Calculated properties

- tetrakis(dimethylamido)zirconium on clean Ti(0001), molecular adsorption, coverage 0.84 nm⁻²: rev-vdW-DF2 (remark: the program warned about an electronic state; may include a change of the slab's magnetic state; at best metastable, as a reacted form is lower in r2SCAN+rVV10) min. d(Zr–Ti), adsorbate Zr to surface Ti 2.90 Å